GFN1-xTB (tight binding) gives trigonal GeSi (space group P-3m1) a minimum optical phonon frequency ω_min at the Γ point (imaginary modes negative) of 67.50 cm⁻¹.

DFT-HSE06 predicts that HfTiZr2O8 (space group C222) has a calculated lowest direct bandgap of 4.666 eV.

DFT-PBEsol gives tetragonal Se5TaV (space group I4mm) a density of states within about 0.2 eV of the Fermi energy of 0.668 states/eV per atom.

PBE0@PBE predicts that orthorhombic AgAlSSe (space group I212121) has a calculated lowest direct bandgap of 3.437 eV.

DFT-PBE predicts that FeNiB (space group Fmmm) has a net spin moment of 0.56 μB/atom.

PBE+D3(BJ) predicts that In3P2As (space group I-4m2) has a single-crystal elastic constant C33 of 87.51 GPa, a single-crystal elastic constant C44 of 39.89 GPa, a ν (Hill average) of 0.294, a Vickers hardness (empirical model) of 4.493 GPa, a longitudinal acoustic velocity (polycrystalline average) of 4.497 km/s and a S-wave velocity of the polycrystalline material of 2.427 km/s.

DFT (LDA) predicts that B2 TiZn (space group Pm-3m) has an arithmetic mean of the Voigt and Reuss shear moduli of 60.00 GPa, a Young's modulus (Voigt–Reuss–Hill average) of 157.3 GPa, a single-crystal elastic constant C11 of 169.0 GPa, a single-crystal elastic constant C12 of 123.9 GPa, a single-crystal elastic constant C44 of 112.6 GPa and a ν (Hill average) of 0.311.

revPBE+D3(BJ) gives AgLi5AlSn (space group R3m) (-2.4% uniaxial strain along [0001], other dimensions held) a density of states within about 0.2 eV of the Fermi energy of 0.310 states/eV per atom.

HSE06@PBE gives trigonal Al5In3N8 (space group P3m1) a calculated lowest direct bandgap of 1.486 eV.

PET-OMat-S (machine-learned potential) predicts that tetragonal Ir3Mn2Ni3 (space group P4mm) has a single-crystal elastic constant C44 of 163.3 GPa.

DFT-PBE gives hexagonal AgCo (space group P-6m2) (-3% biaxial strain in the (11-20) plane) a net spin moment of 0.84 μB/atom.

DFT-PBE gives rhombohedral As2Mo2O (space group R-3m) a density of states within about 0.2 eV of the Fermi energy of 0.731 states/eV per atom.